{"compound": "cassiterite (tin dioxide)", "system": "substitutional Ca impurity at the Sn site (CaSn), q = -2, without phonon-carrier scattering, orientational average", "method": "r2SCAN + T-matrix and Boltzmann transport", "remark": "this method missed its lab check on dopants that give free carriers; the defect's scattering is probably a little low", "kL (300 K, defect conc. 1e17 cm⁻³) [W/mK]": 47.1, "κ_lat(300 K) at a defect concentration of 1×10¹⁸ cm⁻³ [W/mK]": 47.0, "κ_lat(300 K) at a defect concentration of 1×10¹⁹ cm⁻³ [W/mK]": 45.7, "phonon thermal conductivity at room temperature and a defect density of 1 × 10²⁰ cm⁻³ [W/mK]": 37.7, "phononic thermal conductivity at room temperature with 1 × 10²¹ defects per cubic centimetre [W/mK]": 19.6}